CaCdZn2O4 (Amm2)
functional: PBEsol+SOC
reciprocal of the direction-averaged inverse hole effective mass: 0.665 mₑ

In2GaAlSb4 (R3m), +1% biaxial strain in the (0001) plane
functional: DFT (PBEsol)
length of lattice vector a: 4.525 Å
lattice parameter c: 43.59 Å
mass density: 5.242 g/cm³
nearest-neighbor distance averaged over all atoms: 2.710 Å
min. In–1NN distance: 2.794 Å
longest In–X distance (X = first-shell neighbor): 2.826 Å

Sn4PbGe3 (P3m1)
functional: GFN1-xTB (tight binding)
V/N: 30 Å3/atom

GaGeSiO6 (P2), (010) plane strained biaxially by +0.75%
functional: DFT (LDA)
longest Si–X distance (X = first-shell neighbor): 1.615 Å
strain along the (010) plane normal: -1.093 %

Mg3Si2GeP6 (P31m)
functional: DFT (r2SCAN)
mass density: 2.477 g/cm³
nearest-neighbor distance averaged over all atoms: 2.283 Å
length of lattice vector a: 6.736 Å
lattice parameter c: 6.611 Å
mean first-shell distance at the P site: 2.418 Å

LiAuSb (P4/nmm)
functional: PET-OMat-S (machine-learned potential)
relative energy vs. F-43m ordering: 104.4 meV atom⁻¹

C3Si5 (R3m)
functional: SevenNet-0 (machine-learned potential)
V/N: 12 Å3/atom

rock-salt YS (Fm-3m)
functional: PET-MAD-S 1.6 (machine-learned potential)
E_f: -2.3 eV/atom